Simulation summary

rVV10 gives the neutral Se vacancy (next to 2 Mo and 1 Re) in orthorhombic TaMo₂ReSe₈ in Pmm2 (24-atom supercell, elemental reference states) a formation energy of 2.36 eV.

PBEsol gives TaWCo6 in Pmm2 a density of states within about 0.4 eV of the Fermi level of 1.104 states/eV per atom, a spin polarisation near the Fermi level of -10.93 % and a largest spin moment on one atom of 0.623 μB.

WC predicts that Hf substituting for Sr (site 1 of 2) in BaSr2Cu in R3m (1 in 14) has a density of states within about 0.4 eV of the Fermi level of 0.897 states/eV per atom.

LDA gives a 2D sheet of monoclinic CuAsF₅ in C2/c (thickness of 2 layers) (remark: not the ground state; doubtful: the k-points may have missed a band edge, or a crossing of bands) an ionization energy of 8.18 eV.

HSE06 gives triclinic Sc₅SeS₅(010) surface in P-1 (t_film = 5.5 Å) (remark: doubtful: it includes the strain energy of another functional's geometry) a surface energy of 1.58 J/m2.

r²SCAN gives monoclinic Ba₂SrCaSe₂S₂ in P2/m (remark: doubtful) a mean electron effective mass of 0.43 m_e.

LDA predicts that an Al dopant on a Zn site in trigonal ordered Mg₀.₅Zn₀.₅O in P3m1 (substituted fraction x = 1/9) (remark: doubtful: it includes the strain energy of another functional's geometry) has a substitution energy of -2.67 eV.

r2SCAN+rVV10 gives a Cr dopant on a Fe site in cubic perovskite SrFeO₃ in Pm-3m (substituted fraction x = 1/7) a density of states within about 0.4 eV of the Fermi level of 0.237 states/eV per atom, a spin polarisation near the Fermi level of 41.77 %, a net spin moment of the cell of 25.55 μB and a largest spin moment on one atom of 3.361 μB.

r2SCAN+rVV10 predicts that the neutral Se vacancy (site 6 of 7) in trigonal TaW₃SSe₇ in P3m1 (36-atom supercell) has a mean outward shift of the defect site's first shell of neighbours of -0.072 Å and a largest shift of a host atom of 0.079 Å.

BEEF-vdW gives In6GaAs3Sb4 in Cm (remark: doubtful: it includes the strain energy of another functional's geometry) a formation energy of -0.13 eV/atom.

EAM (force field) gives Co2NiCu2 in I4mm a lowest optical phonon at the zone centre (negative if imaginary) of 113.9 cm⁻¹.

r²SCAN predicts that a neutral Ru antisite on the Ir site (next to 12 Ir) in cubic RuIr₇ in Fm-3m (32-atom supercell) has a mean outward shift of the defect site's first shell of neighbours of -0.010 Å and a largest shift of a host atom of 0.010 Å.

r2SCAN+SOC gives orthorhombic BaMgF₄(010) surface in Cmc2₁ (t_film = 14.6 Å) (remark: doubtful: it includes the strain energy of another functional's geometry) a surface energy of 0.37 J/m2.

r²SCAN gives a Pd dopant on a Ni site in hexagonal Ni₆CuIn₅ in P-6m2 (substituted fraction x = 1/18) a density of states within about 0.4 eV of the Fermi level of 0.519 states/eV per atom.

r2SCAN+SOC gives a neutral Pd antisite on the Al site (13-fold site) in rhombohedral LaRuPd₂Al₄ in R-3m (32-atom supercell, elemental reference states) (remark: doubtful: it includes the strain energy of another functional's geometry) a formation energy of 1.39 eV.

OFR2 gives tetragonal V₃W₂Al in P4/mmm a density of states within about 0.2 eV of the Fermi level of 0.749 states/eV per atom.

HISS gives tetragonal Ti₂IrSi₂(100) surface in P4/mbm (t_film = 12.2 Å) a work function of 4.28 eV.

TM predicts that the (101) surface of Sc2HfIr3 in P4/mmm (11.9 Å film) (remark: doubtful: it includes the strain energy of another functional's geometry) has a surface energy of 2.62 J/m2.

PBEsol predicts that monoclinic Sr₁₂SiGe₃O₄ in Pm has a volume of 25.2 Å³/atom.

r2SCAN+rVV10 predicts that a neutral Mo-on-Se antisite in MoVS2Se2 in P-6m2 (24-atom cell, from the pure elements) (remark: doubtful) has a formation energy of 3.84 eV.

r²SCAN gives a Cd dopant on a Mg site in tetragonal MgLa₂CBi in P4/mmm (substituted fraction x = 1/6) a density of states within about 0.4 eV of the Fermi level of 0.422 states/eV per atom.

rev-vdW-DF2 predicts that a 2D sheet of monoclinic ordered Sr₀.₅Ca₀.₅I₂ in P2/m (thickness of 2 layers) has an ionization energy of 6.80 eV.

r2SCAN+rVV10 predicts that the neutral Ga vacancy (site 1 of 2) in monoclinic Ga₄Al₃As₇ in C2 (56-atom supercell, elemental reference states) (remark: doubtful: it includes the strain energy of another functional's geometry) has a formation energy of 4.13 eV.

r²SCAN gives Al7P5As2 in Cm a lattice constant a of 17.05 Å, a lattice constant b of 3.915 Å and a lattice constant c of 9.582 Å.

r²SCAN gives tetragonal Nb₂IrPd(110) surface in P4/mmm (t_film = 6.0 Å) a work function of 4.22 eV.

HSEsol gives a thin film exposing the (010) face of ordered Ga₀.₅Al₀.₅N (around 8 angstroms thick, outermost gallium swapped out for indium) an ionization energy of 4.30 eV.

PBEsol predicts that monoclinic Ir₃Cu₄Al₃(100) surface in P2/m (t_film = 16.9 Å) has a surface energy of 2.04 J/m2.

PBEsol gives a Ga dopant on a Sn site in triclinic SnTiO₃ in P-1 (substituted fraction x = 1/6) (remark: doubtful: it relaxed to a cell whose proportions differ from the given one's by over 8%) a substitution energy of 0.81 eV.

PET-OMAD-S (machine-learned potential) gives tetragonal Hf₄MoGe₃(101) surface in I4/mcm (t_film = 4.7 Å) a surface energy of 1.85 J/m2.

PBEsol gives tetragonal Cs₂CuMnCl₆(100) surface in I4/mmm (t_film = 10.8 Å) a largest spin moment on one atom of 3.855 μB.

PBEsol gives the neutral C vacancy (site 2 of 5) in trigonal NbW₃MoC₅ in P3m1 (40-atom supercell, elemental reference states) a formation energy of 2.50 eV.

MS0 gives a neutral Sb antisite on the As site in triclinic Y₆As₂SbBi₃ in P-1 (36-atom supercell, elemental reference states) (remark: doubtful: it includes the strain energy of another functional's geometry) a formation energy of 0.78 eV.